PET-MAD-S 1.6 (machine-learned potential) run on In6AsP2Sb3 (space group C2/m) finished: formation energy = -0.1 eV/atom
DFT (PBEsol) run on WMoIrNi (space group Pmmm) finished: formation energy = -0.1 eV/atom
DFT-LDA run on Cd2SnSiAs4 (space group I-4) finished: formation energy = -0.1 eV/atom
r2SCAN meta-GGA run on L21 NbRu2Al finished: formation energy = -0.8 eV/atom
BEEF-vdW run on SrWO3 (space group Pm-3m) finished: formation energy = -2.4 eV/atom
HSE06 hybrid DFT run on Cu2CoIrS4 (space group Pm) (remark: doubtful) finished: formation energy = -0.5 eV/atom
DFT (PBEsol) run on Mg3ZnGe2O8 (space group R-3m) finished: formation energy = -2.2 eV/atom
DFT (PBEsol) run on SrAg2SiS4 (space group I222) finished: formation energy = -0.9 eV/atom
vdW-DF2 run on CaAg2Se2 (space group P-3m1) finished: formation energy = -0.9 eV/atom
BLYP run on TiTaIn2 (space group P4/mmm) (remark: doubtful: it includes the strain energy of another functional's geometry) finished: formation energy = 0.2 eV/atom
SevenNet-l3i5 (machine-learned potential) run on LiY2RuO6 (space group P21/c) (remark: not the ground state) finished: formation energy = -2.4 eV/atom
r2SCAN meta-GGA run on Mg3Zn5Ge4 (space group P-43m) finished: formation energy = -0.1 eV/atom
HSE06 hybrid DFT run on In2Ga3P3Te3 (space group Pmm2) (remark: doubtful: it includes the strain energy of another functional's geometry) finished: formation energy = -0.4 eV/atom
SOGGA run on Pb2Hg2Se3Te (space group R3m) finished: formation energy = -0.1 eV/atom
optB88-vdW run on HfCuSn (space group F-43m) finished: formation energy = -0.2 eV/atom
HSE06 hybrid DFT run on AgSbTe (space group C2/m) finished: formation energy = -0.1 eV/atom